Crystal & Space group & Functional & E$_{form}$ [eV per atom] \\
\hline
Mn7Ni8Al5 & I4/mmm & DFT (r2SCAN) & -0.4 \\
triclinic Sr$_{3}$Y$_{8}$CuF$_{32}$ & P1, No. 1 & r²SCAN0 & -4.3 \\
tetragonal antiperovskite Cr$_{3}$AsN & - & DFT (r2SCAN) & -0.4 \\
rhombohedral SrLa$_{7}$GaAl$_{7}$O$_{24}$ & R3, No. 146 & DFT (r2SCAN) & -3.5 \\